First-principles data

CaPd3 (R-3m)
functional: DFT (r2SCAN)
average volume per atom: 18.3 Å3/atom

KAg3Mg4F12 (Im-3)
functional: DFT (r2SCAN)
average volume per atom: 12.1 Å3/atom